formula & case & functional & remark & combined contribution of all aluminum atoms to the net spin magnetisation [electrons] & combined contribution of all germanium atoms to the net spin magnetisation [electrons] & combined contribution of all oxygen atoms to the net spin magnetisation [electrons] \\
\hline
corundum (aluminum(III) oxide) & germanium-on-aluminum substitution (GeAl), -2 charge state, S = 1/2, symmetry close to C3 & r2SCAN on HSE06 geometries & this charge is never the stable one & 0.08 & 0.55 & 0.37 \\